DFT results

| crystal | space group | system | theory | remark | result | measured |
|---|---|---|---|---|---|---|
| Fe₂MnNb₃ | P4/mmm, #123 | - | LDA | - | magnetic moment 0.29 μB/atom | - |
| F₆Fr₂Ni | Fm-3m, #225 | - | BEEF-vdW | - | hole effective mass m_h* harmonically averaged over directions 3.856 mₑ | - |
| AuCuPtSc | Pmmm, #47 | +0.75% isotropic strain within the (001) plane | SevenNet-0 (machine-learned potential) | - | V/N 16.3 Å³/atom | - |
| Cd₄SSe₃TeZn | C2, #5 | Imm2 chemical order, 40% hetero-pairs | optPBE-vdW | - | calculated E_gap 0.40 eV | - |
| C14H24N2NiO15P4 | C2/c | - | HSE06 | - | magnetic moment 0.03 μB/atom | - |
| Mo₂NiRuSi₂ | R3m, #160 | - | r2SCAN | - | V/N 15.3 Å³/atom | - |
| Na2AgCuTe2 | P-6m2 | - | PBEsol | - | minimum optical phonon frequency ω_min at the Γ point (imaginary modes negative) -35.82 cm-1 | - |
| Co₃FeSi₂ | C2/m, #12 | - | HSE06 | doubtful | calculated E_gap 0.00 eV | - |
| MoSe₂ (molybdenum(IV) selenide) | P-6m2, #187 | at 0.5 GPa | r2SCAN+D3(BJ) | - | V/N 22.0 Å³/atom | - |
| Ge₂Mg₅OSr | Cm, #8 | at the lattice parameters of SrMg₅Sn₂O | HSE06 | - | calculated E_gap 0.00 eV | - |
| LaYMn2CSi2 | Cm | - | HSE12 | - | electronic density of states near the Fermi level (within about 0.2 eV) 0.258 states/eV per atom | - |
| CoGe₂ (cobalt digermanide) | Cmce, #64 | - | PBEsol | - | V/N 14.0 Å³/atom | - |
| CdHg₃Te₇Zn₃ | R3m, #160 | +1.2% isotropic strain within the (0001) plane | Stillinger-Weber (force field) | - | strain-induced change in total energy 2.426 meV atom⁻¹; mean biaxial stress (tension positive) 1.018 GPa | - |
| Al₄InPt₅ | P4/mmm, #123 | - | HSE06 | - | minimum optical phonon frequency ω_min at the Γ point (imaginary modes negative) 18.58 cm-1 | - |
| anatase titanium(IV) oxide | - | applied [001]–[100] shear of +2.25% | mBEEF | - | m_e* 0.66 mₑ | unstrained TiO2 (anatase, I41/amd): electron mass 1 m_e (single crystal) |
| Co₄In₃Y₂ | P-3m1, #164 | - | AM05 | doubtful: it includes the strain energy of another functional's geometry | E_f -0.07 eV/atom | - |